Relaxed structures from a DFT study of interstitial H near the interface of GeO2 on Ge(110)

They can include metastable forms and reference structures, such as a clean host or a free molecule. Learned potentials proposed many of the starting structures, and made any amorphous part.

A periodic cell (Ge127H5O71, charge -1), relaxed in r2SCAN:
203
Lattice="11.3532 0 0 0 12.0419 0 -0.2367 0.3268 27.2834" pbc="T T T"
Ge 2.858 1.998 0.685
Ge 2.654 6.115 0.737
Ge 1.419 3.98 0.818
Ge 7.376 3.964 0.79
Ge 8.576 6.119 0.764
Ge 8.459 10.085 0.823
Ge 1.412 0.016 0.922
Ge 8.765 1.924 0.944
Ge 2.722 9.981 0.893
Ge 7.173 0.099 0.963
Ge 1.222 8.067 1.077
Ge 7.13 8.07 1.063
Ge 4.3 2.062 2.71
Ge 5.772 4.05 2.731
Ge 4.279 6.062 2.689
Ge 9.968 6.046 2.84
Ge 0.11 4.081 2.911
Ge 4.237 10.057 2.864
Ge 9.869 10.103 2.863
Ge 5.653 12.074 2.863
Ge 10.083 2.061 2.963
Ge 5.677 8.065 3
Ge 0.052 12.04 2.958
Ge 11.271 8.103 3.078
Ge 2.873 2.063 4.769
Ge 7.076 4.058 4.825
Ge 8.51 6.048 4.843
Ge 2.892 6.058 4.787
Ge 8.515 2.058 4.855
Ge 1.466 4.072 4.915
Ge 2.857 10.064 4.893
Ge 8.484 10.097 4.88
Ge 1.467 12.074 4.926
Ge 7.071 12.094 4.864
Ge 1.447 8.056 4.957
Ge 7.099 8.062 4.975
Ge 4.237 2.06 6.822
Ge 5.67 4.06 6.844
Ge 4.262 6.073 6.842
Ge 9.926 2.063 6.865
Ge 0.002 4.069 6.891
Ge 9.919 6.06 6.869
Ge -0.013 8.065 6.917
Ge 4.267 10.075 6.889
Ge 9.926 10.08 6.865
Ge -0.009 12.096 6.89
Ge 5.661 12.104 6.861
Ge 5.681 8.069 6.973
Ge 2.792 2.064 8.828
Ge 2.821 6.079 8.85
Ge 7.092 12.099 8.838
Ge 8.509 2.067 8.865
Ge 1.39 4.085 8.906
Ge 7.081 4.064 8.856
Ge 8.507 6.07 8.898
Ge 1.387 8.067 8.912
Ge 2.802 10.081 8.862
Ge 8.499 10.078 8.874
Ge 1.379 12.092 8.902
Ge 7.084 8.066 8.983
Ge 4.211 2.061 10.82
Ge 5.625 4.067 10.832
Ge 4.238 10.073 10.836
Ge 5.63 12.094 10.794
Ge 9.915 2.098 10.873
Ge -0.032 4.103 10.919
Ge 4.217 6.069 10.875
Ge -0.019 8.08 10.924
Ge 9.899 10.066 10.879
Ge -0.057 12.093 10.904
Ge 9.865 6.089 10.954
Ge 5.644 8.074 11.001
Ge 7.146 12.107 12.691
Ge 2.761 2.037 12.808
Ge 8.45 2.109 12.829
Ge 1.351 4.055 12.943
Ge 6.932 4.077 12.891
Ge 2.799 6.067 12.892
Ge 1.446 8.106 12.9
Ge 2.898 10.113 12.861
Ge 8.477 10.056 12.873
Ge 1.396 12.05 12.87
Ge 8.361 6.089 12.951
Ge 6.965 8.121 13.117
Ge 5.84 0.239 14.683
Ge 9.827 1.937 14.839
Ge 4.163 2.002 14.797
Ge -0.074 8.056 14.82
Ge -0.073 12.008 14.832
Ge 11.162 4 14.894
Ge 5.418 4.104 14.881
Ge 9.849 6.069 14.897
Ge 9.873 10.033 14.861
Ge 4.332 10.359 14.871
Ge 4.105 6.205 14.983
Ge 5.463 8.23 15.229
O 3.032 10.68 16.035
O 7.014 0.333 16.063
O 6.713 3.841 16.083
H 8.983 9.999 16.104
O 3.102 1.608 16.18
O 2.89 6.17 16.292
O 0.788 4.047 16.387
O 8.883 6.345 16.387
O 0.754 8.148 16.395
O 0.739 11.996 16.416
Ge 8.422 1.22 16.704
Ge 2.442 12.141 16.785
O 5.997 8.143 16.941
H 6.234 11.464 17.143
Ge 1.954 7.264 17.279
O 5.476 10.919 17.452
O 10.982 1.935 17.748
Ge 6.795 3.626 17.815
O 9.159 12.039 17.777
Ge 0.091 3.591 17.926
O 7.894 2.302 17.994
O 2.927 8.488 18.042
Ge 8.943 5.833 18.058
Ge 5.952 9.416 18.182
O 10.063 4.549 18.343
O 5.274 3.136 18.526
O 7.393 5.117 18.489
O 1.135 6.339 18.515
O 2.71 12.23 18.501
Ge 10.348 0.713 18.847
O 7.597 9.47 18.787
O 9.284 7.17 19.133
O 1.288 3.626 19.172
O 3.612 5.235 19.327
O 0.101 11.525 19.383
Ge 1.885 5.2 19.622
O 4.933 9.316 19.601
Ge 3.262 8.889 19.713
Ge 4.561 3.897 19.927
Ge 8.076 8.194 19.881
Ge 1.766 11.708 19.881
O 6.603 7.242 20.02
O 9.898 1.622 20.239
O 2.278 10.135 20.411
O 3.021 7.548 20.788
O 3.463 3.042 20.946
O 5.867 4.48 20.914
O 1.915 0.76 21.221
O 1.363 5.472 21.255
Ge 6.302 6.11 21.297
O 8.638 8.923 21.363
O 7.467 1.113 21.468
O 4.698 0.624 21.687
Ge 9.045 1.813 21.73
Ge 3.28 1.602 21.919
O 9.035 3.533 21.904
Ge 1.896 6.961 21.993
O 6.319 10.563 22.101
O 7.782 6.021 22.173
O 0.543 8.034 22.192
O 5.138 6.847 22.375
Ge 6.254 12.299 22.383
Ge 7.693 9.627 22.67
O 9.996 1.165 23.05
O 0.036 10.656 22.972
Ge 8.574 4.751 23.058
O 2.623 6.5 23.514
O 8.577 10.862 23.49
O 2.846 1.908 23.571
O 9.882 5.727 23.634
Ge 0.273 9.047 23.588
Ge 10.123 11.613 23.726
O 7.172 8.403 23.779
Ge 5.705 7.465 23.898
O 6.394 0.776 24.043
H 10.55 5.11 24.021
O 7.552 3.943 24.243
O 4.716 3.725 24.278
O 10.183 8.573 24.491
O 4.435 8.477 24.572
O 1.641 8.857 24.689
Ge 3.209 3.033 24.889
Ge 6.087 4.47 25.041
O 6.073 6.211 25.03
Ge 2.077 7.16 25.035
H 4.009 12.182 25.063
Ge 0.189 3.738 25.193
O 2.013 4.233 25.207
O 0.62 1.958 25.449
O 10.462 11.603 25.425
Ge 5.476 12.153 25.394
O 0.503 6.497 25.521
O 6.052 10.498 25.671
Ge 10.474 7.528 25.876
Ge 4.831 9.306 26.074
Ge 10.982 0.922 26.426
O 3.515 2.187 26.418
O 9.098 6.62 26.426
O 3.135 6.901 26.403
O 6 4.062 26.727
O 3.477 10.22 26.688
O 5.996 0.955 26.826
O 9.456 1.756 26.789
H 9.101 10.377 26.865
O -0.162 4.147 26.991
O 5.543 8.185 27.183
O 10.965 8.567 27.214

A periodic cell (Ge127H5O71, charge +1), relaxed in r2SCAN:
203
Lattice="11.3532 0 0 0 12.0419 0 -0.2367 0.3268 27.2834" pbc="T T T"
Ge 2.78 2.131 0.691
Ge 8.491 6.135 0.728
Ge 1.361 0.139 0.849
Ge 7.27 3.985 0.849
Ge 1.348 4.111 0.85
Ge 2.622 6.219 0.806
Ge 2.686 10.084 0.845
Ge 8.417 10.127 0.781
Ge 7.094 0.127 0.871
Ge 8.674 1.957 0.906
Ge 7.085 8.116 1.022
Ge 1.188 8.18 1.095
Ge 4.269 2.137 2.697
Ge 4.253 6.125 2.729
Ge 5.623 0.099 2.815
Ge 5.732 4.118 2.797
Ge 9.868 6.103 2.82
Ge 4.209 10.129 2.821
Ge 9.815 10.161 2.831
Ge 0.002 0.055 2.904
Ge 9.998 2.09 2.926
Ge -0.009 4.133 2.901
Ge 5.653 8.131 2.976
Ge 11.197 8.147 3.065
Ge 2.829 2.113 4.747
Ge 7.029 0.109 4.838
Ge 2.843 6.113 4.795
Ge 1.429 0.08 4.878
Ge 8.476 2.105 4.854
Ge 1.42 4.121 4.874
Ge 7.049 4.11 4.866
Ge 8.465 6.109 4.857
Ge 1.4 8.112 4.935
Ge 2.823 10.114 4.856
Ge 8.449 10.158 4.862
Ge 7.062 8.126 4.965
Ge 5.628 0.108 6.843
Ge 4.207 2.108 6.805
Ge 4.233 6.12 6.845
Ge 9.901 10.13 6.847
Ge -0.029 0.098 6.862
Ge 9.908 2.106 6.851
Ge -0.025 4.116 6.87
Ge 5.638 4.108 6.866
Ge 9.9 6.112 6.871
Ge -0.036 8.117 6.913
Ge 4.235 10.121 6.864
Ge 5.651 8.119 6.963
Ge 2.777 2.106 8.817
Ge 7.078 12.14 8.82
Ge 8.495 2.107 8.854
Ge 1.376 4.126 8.887
Ge 7.071 4.107 8.864
Ge 2.805 6.121 8.857
Ge 8.496 6.112 8.908
Ge 1.374 8.109 8.909
Ge 2.788 10.122 8.852
Ge 8.484 10.122 8.861
Ge 1.37 12.132 8.875
Ge 7.072 8.107 8.969
Ge 4.217 2.097 10.803
Ge 5.627 4.104 10.843
Ge 4.245 10.109 10.82
Ge 5.634 12.13 10.789
Ge 9.917 2.133 10.855
Ge -0.034 4.14 10.907
Ge 4.214 6.103 10.881
Ge -0.023 8.117 10.928
Ge 9.9 10.103 10.862
Ge -0.056 12.129 10.882
Ge 9.862 6.125 10.972
Ge 5.643 8.106 10.991
Ge 7.158 12.132 12.691
Ge 2.785 2.074 12.796
Ge 8.46 2.136 12.814
Ge 2.908 10.147 12.846
Ge 1.416 12.087 12.842
Ge 1.368 4.083 12.926
Ge 6.944 4.103 12.9
Ge 2.807 6.103 12.906
Ge 1.458 8.142 12.901
Ge 8.49 10.079 12.86
Ge 8.373 6.115 12.992
Ge 6.981 8.149 13.099
Ge 5.856 0.257 14.693
Ge 9.858 1.943 14.807
Ge 4.189 2.03 14.791
Ge -0.033 8.07 14.843
Ge 9.891 10.037 14.849
Ge 4.358 10.368 14.847
Ge -0.058 12.008 14.794
Ge 11.188 4.008 14.88
Ge 5.447 4.135 14.898
Ge 9.9 6.083 14.933
Ge 4.146 6.234 14.988
Ge 5.515 8.258 15.216
O 7.005 0.359 16.094
O 3.079 1.624 16.135
O 6.759 3.964 16.101
H 8.995 10.03 16.088
O 3.132 10.674 16.089
O 0.82 4.08 16.373
O 3.009 6.195 16.37
O 0.803 8.127 16.424
O 0.766 11.942 16.373
O 9.093 6.346 16.518
Ge 8.45 1.228 16.667
Ge 2.461 12.143 16.743
O 6.129 8.183 16.905
H 6.315 11.457 17.234
Ge 2.031 7.29 17.308
O 5.615 10.931 17.68
O 9.194 12.048 17.741
O 11.114 1.907 17.762
Ge 6.914 3.696 17.816
O 8.014 2.365 17.944
Ge 0.223 3.562 17.928
O 2.943 8.536 18.114
Ge 9.145 5.81 18.176
Ge 6.099 9.364 18.228
O 10.273 4.54 18.527
O 2.726 12.247 18.459
O 5.418 3.199 18.58
O 7.562 5.137 18.555
O 1.31 6.345 18.598
Ge 10.395 0.692 18.808
O 7.719 9.305 18.899
O 1.545 3.569 19.065
O 9.468 7.112 19.31
O 0.118 11.484 19.378
O 3.833 5.301 19.497
Ge 2.095 5.127 19.579
O 5.088 9.091 19.637
Ge 3.379 8.901 19.761
Ge 1.795 11.695 19.82
Ge 4.796 3.936 20.029
Ge 8.243 8.116 20.054
O 9.903 1.618 20.194
O 2.414 10.185 20.427
O 6.879 7.1 20.457
O 3.65 3.066 21.003
O 6.157 4.334 21.039
O 3.164 7.675 21.011
O 1.906 0.824 21.112
O 1.512 5.387 21.22
O 7.495 0.731 21.32
O 4.663 0.459 21.537
O 8.752 8.922 21.534
Ge 8.973 1.598 21.639
Ge 6.653 5.878 21.65
Ge 3.331 1.547 21.79
Ge 1.88 6.939 21.878
O 8.694 3.258 22.028
O 0.449 7.873 22.13
O 6.255 10.374 22.187
Ge 6.193 12.126 22.282
O 5.299 6.461 22.616
O 8.051 5.75 22.709
Ge 7.675 9.535 22.787
O -0.096 10.563 22.894
O 9.931 1.034 22.986
Ge 8.626 4.259 23.437
O 2.939 1.808 23.479
O 2.48 6.384 23.548
Ge 0.18 8.961 23.472
O 8.485 10.769 23.698
Ge 10.045 11.524 23.733
H 2.175 5.411 23.791
O 6.269 0.765 23.897
O 7.161 8.29 23.884
O 10.218 4.528 24.132
Ge 5.734 7.318 24.06
O 4.552 3.937 24.325
O 10.149 8.443 24.425
O 1.661 8.903 24.462
O 7.459 3.708 24.627
O 1.761 4.227 24.55
O 4.356 8.309 24.592
Ge 3.098 3.033 24.702
H 3.902 12.235 25.039
O 0.289 2.122 25.148
Ge 2.107 7.331 25.082
Ge 0.09 3.859 25.173
Ge 5.97 4.42 25.234
O 6.141 6.155 25.283
Ge 5.384 12.16 25.281
O 10.515 11.638 25.4
O 0.543 6.559 25.456
O 5.922 10.486 25.504
Ge 10.484 7.538 25.898
Ge 4.738 9.315 26.02
Ge 10.902 1.033 26.343
O 3.209 2.343 26.291
O 9.145 6.586 26.436
O 3.11 6.877 26.419
O 3.319 10.161 26.568
O 5.896 0.949 26.724
O 9.412 1.906 26.727
O -0.145 4.329 26.841
H 9.06 10.411 26.822
O 5.755 4.008 26.904
O 11.024 8.669 27.114
O 5.466 8.261 27.173

A periodic cell (Ge127H5O71, charge +1), relaxed in r2SCAN:
203
Lattice="11.3532 0 0 0 12.0419 0 -0.2367 0.3268 27.2834" pbc="T T T"
Ge 2.75 2.11 0.651
Ge 8.537 6.105 0.712
Ge 2.627 6.182 0.747
Ge 7.263 3.974 0.833
Ge 1.304 4.077 0.813
Ge 8.43 10.124 0.816
Ge 1.37 0.085 0.899
Ge 7.08 0.114 0.882
Ge 8.663 1.937 0.916
Ge 2.705 10.051 0.895
Ge 7.143 8.092 1.049
Ge 1.215 8.138 1.087
Ge 4.248 2.125 2.674
Ge 4.239 6.093 2.706
Ge 5.609 0.089 2.82
Ge 5.732 4.099 2.791
Ge 9.885 6.086 2.821
Ge 0.005 0.049 2.941
Ge 9.998 2.086 2.931
Ge 0.004 4.121 2.901
Ge 4.225 10.102 2.851
Ge 9.83 10.154 2.854
Ge 5.656 8.092 2.97
Ge 11.213 8.134 3.054
Ge 2.837 2.103 4.747
Ge 7.031 0.1 4.836
Ge 2.851 6.099 4.789
Ge 1.441 0.071 4.9
Ge 8.479 2.094 4.86
Ge 1.428 4.107 4.877
Ge 7.049 4.095 4.863
Ge 8.469 6.093 4.853
Ge 1.405 8.095 4.934
Ge 2.827 10.097 4.873
Ge 8.446 10.142 4.869
Ge 7.062 8.105 4.963
Ge 5.635 0.099 6.845
Ge 4.215 2.1 6.804
Ge 4.237 6.11 6.841
Ge -0.025 0.087 6.874
Ge 9.913 2.096 6.855
Ge -0.02 4.106 6.87
Ge 5.644 4.099 6.867
Ge 9.903 6.1 6.868
Ge -0.034 8.106 6.91
Ge 4.242 10.111 6.875
Ge 9.903 10.12 6.851
Ge 5.656 8.107 6.964
Ge 2.782 2.099 8.816
Ge 7.085 12.134 8.821
Ge 8.502 2.101 8.857
Ge 1.382 4.12 8.887
Ge 7.078 4.101 8.864
Ge 2.809 6.114 8.852
Ge 8.503 6.105 8.906
Ge 1.378 8.103 8.906
Ge 2.793 10.115 8.858
Ge 8.49 10.115 8.865
Ge 1.376 12.125 8.883
Ge 7.079 8.1 8.968
Ge 4.222 2.095 10.801
Ge 5.633 4.102 10.84
Ge 4.252 10.105 10.823
Ge 5.639 12.127 10.788
Ge 9.924 2.131 10.858
Ge -0.027 4.136 10.909
Ge 4.221 6.101 10.873
Ge -0.015 8.114 10.927
Ge 9.906 10.1 10.865
Ge -0.05 12.126 10.888
Ge 9.871 6.122 10.969
Ge 5.65 8.102 10.988
Ge 7.165 12.134 12.687
Ge 2.791 2.074 12.794
Ge 8.466 2.138 12.815
Ge 1.425 12.085 12.845
Ge 1.376 4.085 12.929
Ge 6.951 4.105 12.896
Ge 2.816 6.102 12.897
Ge 1.467 8.142 12.898
Ge 2.92 10.146 12.851
Ge 8.495 10.081 12.861
Ge 8.383 6.115 12.987
Ge 6.988 8.148 13.095
Ge 5.867 0.267 14.689
Ge 4.198 2.038 14.787
Ge 9.868 1.952 14.806
Ge -0.027 8.077 14.836
Ge 9.898 10.044 14.848
Ge -0.051 12.015 14.794
Ge 11.2 4.013 14.889
Ge 5.456 4.141 14.893
Ge 9.909 6.088 14.928
Ge 4.369 10.379 14.854
Ge 4.149 6.239 14.979
Ge 5.519 8.261 15.208
O 7.028 0.377 16.079
O 3.09 1.641 16.133
O 6.772 3.955 16.09
H 9.004 10.034 16.088
O 3.123 10.696 16.073
O 2.983 6.2 16.331
O 0.832 4.07 16.38
O 0.806 8.148 16.414
O 0.769 11.97 16.374
O 9.085 6.363 16.5
Ge 8.469 1.242 16.67
Ge 2.466 12.164 16.743
O 6.151 8.177 16.887
H 6.338 11.466 17.196
Ge 2.034 7.302 17.293
O 5.626 10.927 17.609
O 9.204 12.057 17.743
O 11.118 1.921 17.792
Ge 6.919 3.698 17.808
O 8.024 2.372 17.948
Ge 0.228 3.579 17.944
O 2.978 8.545 18.064
Ge 9.136 5.823 18.158
Ge 6.112 9.374 18.194
O 2.733 0.227 18.457
O 10.25 4.543 18.5
O 7.553 5.149 18.539
O 5.425 3.192 18.567
O 1.297 6.362 18.573
Ge 10.404 0.692 18.821
O 7.729 9.321 18.875
O 1.522 3.613 19.102
O 9.465 7.123 19.292
O 3.824 5.302 19.436
O 0.131 11.479 19.367
Ge 2.083 5.179 19.602
O 5.105 9.129 19.604
Ge 3.396 8.902 19.721
Ge 1.806 11.699 19.816
Ge 4.772 3.944 19.994
Ge 8.234 8.123 20.027
O 9.901 1.582 20.228
O 6.881 7.091 20.424
O 2.441 10.191 20.404
O 3.197 7.641 20.906
O 3.632 3.071 20.966
O 6.117 4.346 21.031
O 1.884 0.826 21.113
O 1.548 5.431 21.247
O 7.479 0.665 21.303
O 8.707 8.914 21.527
O 4.613 0.483 21.596
Ge 6.642 5.883 21.625
Ge 8.94 1.553 21.651
Ge 3.283 1.592 21.802
O 8.594 3.203 22.033
Ge 2.013 6.943 21.958
O 0.591 7.938 22.152
O 6.191 10.374 22.213
Ge 6.159 12.13 22.286
O 5.303 6.523 22.581
O 8.006 5.714 22.73
Ge 7.63 9.538 22.768
O -0.085 10.58 22.911
O 9.88 1.021 23.031
Ge 8.507 4.189 23.449
O 2.845 1.914 23.466
O 2.692 6.546 23.529
Ge 0.282 8.992 23.493
O 8.458 10.753 23.674
Ge 10.022 11.492 23.74
O 6.29 0.802 23.886
O 7.126 8.328 23.921
Ge 5.734 7.313 24.051
O 10.073 4.359 24.23
O 4.402 4.051 24.359
O 10.218 8.408 24.387
O 7.299 3.667 24.609
O 1.686 9.04 24.585
Ge 2.944 3.14 24.703
O 1.512 4.197 24.698
O 4.348 8.356 24.65
Ge 2.53 7.539 24.943
H 3.903 12.292 25.012
H 0.828 5.78 25.075
O 0.247 1.897 25.207
Ge -0.087 3.594 25.242
Ge 5.852 4.431 25.249
O 6.102 6.162 25.285
Ge 5.385 12.226 25.266
O 0.722 6.688 25.426
O 10.423 11.493 25.435
O 5.952 10.55 25.464
Ge 10.512 7.544 25.87
Ge 4.826 9.394 26.081
O 3.178 2.366 26.26
Ge 10.852 0.836 26.423
O 9.199 6.561 26.408
O 3.18 6.91 26.435
O 3.404 10.213 26.638
O 5.888 0.969 26.737
O 9.422 1.84 26.755
O 11.106 4.298 26.849
O 5.7 4.036 26.93
H 9.063 10.39 26.852
O 5.582 8.268 27.124
O 11.058 8.636 27.098

A periodic cell (Ge127H5O71, charge +1), relaxed in r2SCAN:
203
Lattice="11.3532 0 0 0 12.0419 0 -0.2367 0.3268 27.2834" pbc="T T T"
Ge 2.757 2.126 0.714
Ge 8.487 6.134 0.723
Ge 2.622 6.226 0.791
Ge 2.681 10.078 0.842
Ge 8.411 10.123 0.786
Ge 1.35 0.129 0.868
Ge 7.094 0.127 0.873
Ge 8.666 1.964 0.915
Ge 7.257 3.988 0.857
Ge 1.346 4.12 0.875
Ge 7.077 8.113 1.027
Ge 1.175 8.175 1.08
Ge 4.262 2.135 2.708
Ge 4.242 6.126 2.729
Ge 5.614 0.095 2.813
Ge 5.721 4.119 2.803
Ge 9.863 6.106 2.82
Ge 4.198 10.124 2.824
Ge 9.806 10.156 2.837
Ge -0.012 0.053 2.919
Ge 9.991 2.092 2.934
Ge -0.017 4.135 2.919
Ge 5.646 8.129 2.982
Ge 11.199 8.148 3.063
Ge 7.021 0.106 4.839
Ge 2.82 2.11 4.757
Ge 2.838 6.113 4.799
Ge 1.422 0.076 4.888
Ge 8.466 2.104 4.86
Ge 1.416 4.121 4.888
Ge 7.042 4.11 4.871
Ge 8.459 6.109 4.859
Ge 1.394 8.111 4.94
Ge 2.817 10.112 4.862
Ge 8.441 10.154 4.868
Ge 7.053 8.123 4.972
Ge 5.622 0.105 6.847
Ge 4.201 2.106 6.812
Ge 4.226 6.118 6.85
Ge -0.037 0.095 6.87
Ge 9.899 2.103 6.857
Ge -0.033 4.113 6.88
Ge 5.631 4.106 6.872
Ge 9.892 6.11 6.875
Ge -0.043 8.115 6.917
Ge 4.228 10.118 6.871
Ge 9.893 10.127 6.853
Ge 5.644 8.116 6.971
Ge 2.77 2.103 8.824
Ge 7.071 12.137 8.825
Ge 8.488 2.104 8.861
Ge 1.369 4.123 8.895
Ge 7.065 4.104 8.87
Ge 2.798 6.118 8.861
Ge 8.49 6.109 8.912
Ge 1.367 8.106 8.913
Ge 2.781 10.119 8.857
Ge 8.477 10.118 8.868
Ge 1.363 12.129 8.883
Ge 7.065 8.104 8.976
Ge 4.21 2.093 10.81
Ge 5.621 4.101 10.848
Ge 4.238 10.105 10.825
Ge 5.627 12.126 10.794
Ge 9.91 2.129 10.862
Ge -0.041 4.136 10.916
Ge 4.207 6.099 10.884
Ge -0.029 8.113 10.933
Ge 9.893 10.099 10.868
Ge -0.063 12.125 10.889
Ge 9.857 6.121 10.976
Ge 5.636 8.102 10.998
Ge 7.151 12.128 12.696
Ge 2.777 2.069 12.802
Ge 8.453 2.131 12.822
Ge 1.409 12.082 12.85
Ge 1.362 4.079 12.934
Ge 6.938 4.098 12.905
Ge 2.801 6.098 12.909
Ge 1.452 8.137 12.906
Ge 2.903 10.142 12.852
Ge 8.482 10.074 12.866
Ge 8.369 6.11 12.995
Ge 6.975 8.143 13.106
Ge 5.85 0.251 14.698
Ge 9.851 1.943 14.817
Ge 4.182 2.022 14.797
Ge -0.038 8.068 14.849
Ge -0.067 12.005 14.801
Ge 11.185 4.005 14.892
Ge 5.44 4.128 14.903
Ge 9.895 6.08 14.936
Ge 9.884 10.034 14.855
Ge 4.354 10.361 14.853
Ge 4.137 6.227 14.993
Ge 5.508 8.249 15.224
O 7.005 0.352 16.095
O 3.074 1.614 16.142
O 6.754 3.947 16.103
H 8.987 10.026 16.093
O 3.119 10.664 16.087
O 0.82 4.07 16.382
O 2.988 6.187 16.362
O 0.801 8.131 16.426
O 0.759 11.936 16.379
O 9.075 6.347 16.512
Ge 8.443 1.227 16.676
Ge 2.455 12.133 16.747
O 6.119 8.171 16.912
H 6.311 11.447 17.232
Ge 2.019 7.28 17.313
O 5.603 10.92 17.664
O 9.19 12.046 17.746
O 11.116 1.902 17.769
Ge 6.901 3.689 17.82
Ge 0.217 3.561 17.939
O 7.996 2.354 17.958
O 2.946 8.512 18.12
Ge 9.127 5.807 18.169
Ge 6.085 9.358 18.231
O 10.242 4.523 18.509
O 2.722 12.23 18.463
O 5.4 3.194 18.577
O 7.542 5.136 18.552
O 1.279 6.332 18.587
Ge 10.398 0.683 18.809
O 7.709 9.309 18.896
O 1.518 3.578 19.096
O 9.455 7.107 19.302
O 0.112 11.466 19.376
O 3.804 5.293 19.489
Ge 2.063 5.144 19.606
O 5.078 9.097 19.641
Ge 3.371 8.868 19.775
Ge 1.79 11.665 19.819
Ge 4.772 3.935 20.021
Ge 8.237 8.118 20.047
O 9.914 1.604 20.203
O 2.407 10.161 20.433
O 6.867 7.11 20.452
O 3.649 3.053 21.013
O 6.134 4.34 21.029
O 3.17 7.636 21.006
O 1.902 0.801 21.108
O 1.502 5.394 21.246
O 7.5 0.705 21.309
O 4.664 0.439 21.541
O 8.755 8.919 21.527
Ge 8.971 1.58 21.638
Ge 6.631 5.885 21.637
Ge 3.329 1.525 21.773
O 8.67 3.24 22.021
Ge 1.928 6.914 21.965
O 0.503 7.896 22.146
O 6.256 10.357 22.195
Ge 6.199 12.107 22.277
O 5.287 6.462 22.616
O 8.034 5.743 22.692
Ge 7.682 9.52 22.787
O -0.089 10.566 22.917
O 9.919 1.033 23.001
Ge 8.588 4.25 23.418
O 2.915 1.787 23.467
Ge 0.193 8.959 23.489
O 2.491 6.373 23.581
O 8.483 10.759 23.7
Ge 10.041 11.518 23.741
O 6.286 0.759 23.887
O 7.168 8.271 23.878
H 1.977 5.025 24.043
O 10.18 4.515 24.133
Ge 5.719 7.327 24.054
O 4.544 3.921 24.328
O 10.144 8.427 24.419
O 7.436 3.707 24.624
O 1.726 4.168 24.559
O 4.365 8.34 24.589
O 1.619 8.91 24.556
Ge 3.136 2.97 24.704
H 3.931 12.233 25.03
Ge 2.097 7.296 25.05
O 0.288 2.134 25.181
Ge -0.011 3.849 25.224
Ge 5.958 4.43 25.242
O 6.114 6.162 25.283
Ge 5.414 12.153 25.279
O 10.497 11.644 25.412
O 0.527 6.52 25.465
O 5.948 10.485 25.523
Ge 10.475 7.516 25.888
Ge 4.743 9.323 26.026
O 3.179 2.327 26.301
Ge 10.891 1.025 26.366
O 9.127 6.568 26.424
O 3.097 6.868 26.41
O 3.35 10.209 26.581
O 5.917 0.962 26.713
O 9.416 1.935 26.733
H 9.055 10.406 26.829
O 5.741 4.011 26.908
O -0.177 4.339 26.881
O 10.983 8.637 27.129
O 5.451 8.262 27.185
